Simulation summary

Ta2Al3 (Fdd2), (100) surface, 9.1 Å film; DFT (PBEsol); workfunction: 4.26 eV
Cu5Al intermetallic, (10-10) surface slab, ~8 Å thick ({11-20} of the parent hexagonal lattice); DFT (LDA); workfunction: 4.87 eV
ScRuNiZn intermetallic (F-43m), (110)-oriented surface, slab thickness = 4.3 Å; OFR2; workfunction: 3.44 eV
TaNb6Mo2 intermetallic (C2/m), (100)-oriented surface, slab thickness = 19.5 Å; r2SCAN+SOC; workfunction: 3.78 eV
HfTi3As2P2 (P3m1), (11-20)-oriented surface, slab thickness = 5.3 Å; DFT (r2SCAN); workfunction: 4.32 eV
Co5Ni2 intermetallic (C2/m), (001)-oriented surface, slab thickness = 16.2 Å; vdW-DF2; workfunction: 4.68 eV
Zr2ZnSi (Amm2), (010) surface, 7.6 Å film; rev-vdW-DF2; workfunction: 4.02 eV
LaRhAl2 intermetallic, (001) surface slab, approximately 11 Å thick, indexed in the ordered unit cell, with Sn on the outermost Al sites; DFT (PBEsol); workfunction: 4.13 eV